Calculated properties

Crystal	Theory	Remark	Result
ZrO₂ with a Be₃Os overlayer	r2SCAN with HSE06 band edges	a learned potential made the glass; doubtful	barrier height ΦBp 4.159 eV
4H-SiC covered by Ti₀.₇Zr₀.₃O₂	r2SCAN with hybrid band edges	a learned potential made the glass	hole injection barrier 1.95 eV
crystalline TaWC2 on amorphous HfO2 with 7 O/nm² between them	r2SCAN with HSE06 band edges	a learned potential made the glass; doubtful	barrier height ΦBp 3.479 eV
amorphous Y0.6In0.4O1.5 on 4H-SiC	r2SCAN with hybrid band edges	a learned potential made the glass	hole injection barrier 2.202 eV
Au(111)/1L-BiOI junction	r2SCAN+rVV10 with HSE06 band edges	this method failed a lab check: a barrier's change between two contacts, against spectra	barrier height ΦBp 2.287 eV
4H-SiC covered by Dy₀.₆Ga₀.₄O₁.₅	r2SCAN with hybrid band edges	a learned potential made the glass; 4f levels left out	hole injection barrier 2.465 eV
HfSiO₄ with a crystalline Ti₃AlN₄ overlayer, with 4.5 interfacial O atoms per nm²	r2SCAN with HSE06 band edges	a learned potential made the glass; doubtful	barrier height ΦBp 3.576 eV
HfO₂ with a BeTc overlayer	r2SCAN with HSE06 band edges	a learned potential made the glass; doubtful	barrier height ΦBp 3.951 eV
amorphous LaScO3 on GaN	r2SCAN with hybrid band edges	a learned potential made the glass	hole injection barrier 0.62 eV
4H-SiC covered by Ta₀.₈Dy₀.₂O₁.₉₇N₀.₂₂	r2SCAN with hybrid band edges	a learned potential made the glass; 4f levels left out	hole injection barrier 1.697 eV
GaN covered by Tm₀.₇Al₀.₃O₁.₂₉N₀.₁₄	r2SCAN with hybrid band edges	a learned potential made the glass; 4f levels left out	hole injection barrier 0.452 eV
ZrO₂ with a Mn₃Zr overlayer	r2SCAN with HSE06 band edges	a learned potential made the glass; doubtful	barrier height ΦBp 4.096 eV